Bi$_{2}$RuFeO$_{6}$ (R3), +2% biaxial strain in the (0001) plane by GGA-PBEsol -> volume 12.2 Å³ per atom